| Formula | Space group | System | Functional | Remark | Specific surface energy [J m⁻²] |
|---|---|---|---|---|---|
| monoclinic Ac2MgHfSe6 | P2_1/c, no. 14 | (100) surface plane | r²SCAN+rVV10 | - | 0.8 |
| NaCuO2 | C2/m | (100) surface | r²SCAN+U+rVV10 | - | 0.5 |
| orthorhombic Ca3Mg21Ti4O32 | Cmmm, no. 65 | (110) surface plane | r2SCAN | - | 0.9 |
| monoclinic Li4Sc3Zr7Ir8Cu3Sn6Sb4 | Pm, no. 6 | (100) surface plane | r2SCAN | may be polar | 1.6 |
| Ni2HfGa | Fm-3m | (331) surface, no spin | r2SCAN | - | 2.0 |
| triclinic Ge4Se3S | P-1, no. 2 | (1-12) surface plane | r²SCAN+rVV10 | - | 0.3 |
| orthorhombic MnFe2B | Pnma, no. 62 | (010) surface plane | r2SCAN | - | 2.6 |
| triclinic LiAg4Cd7In4Se15I | P1, no. 1 | (11-1) surface plane | r2SCAN | - | 0.3 |
| Ba3P2Te6 | R-3c | (0001) surface | r2SCAN | - | 0.2 |
| orthorhombic WSi2 | Cccm, no. 66 | (001) surface plane | r2SCAN | - | 2.3 |
| monoclinic LaSbSe4 | P2_1/m, no. 11 | (013) surface plane | r²SCAN+D4 | perhaps lowered by a distortion | 0.3 |
| orthorhombic Ge2MoO6 | Pbcn, no. 60 | (101) surface plane | r²SCAN+U | - | 1.3 |